Calculated properties

Calculations on a neutral Y vacancy in Y3GaO (space group Pm-3m) (40-atom cell, from the pure elements) with PBEsol yield an energy of formation of 0.9 eV.

With LDA, we obtain for a neutral Al interstitial in SrCaAl4O8 (space group Imm2) (42-atom cell, from the pure elements) (remark: doubtful: it includes the strain energy of another functional's geometry) an energy of formation of 3.5 eV.